DFT results

With PBEsol ΔSCF on r2SCAN+rVV10 geometries, we obtain for a C atom (bonded to 3 H and N; one of 2 alike) of intact adsorbed HNMe2 on clean (-111) face of HfO2 in the monoclinic phase (at a coverage of 0.76/nm²) (remark: not checked against measurements) a ΔBE(C 1s) relative to C bonded to 3 H and N in HNMe2(g) of -0.15 eV.
With PBEsol ΔSCF on r2SCAN+rVV10 geometries, we obtain for a C atom (bonded to 3 H and C; one of 6 alike) of intact adsorbed Al(NEt2)3 on α-cristobalite SiO2(101) with 4.9 single silanols per nm² (coverage 0.61 per nm²) (remark: not checked against measurements; at best metastable, as a reacted form is lower) a core-level C 1s binding-energy shift (relative to C bonded to 3 H and C in gaseous Al(NEt2)3) of -0.24 eV.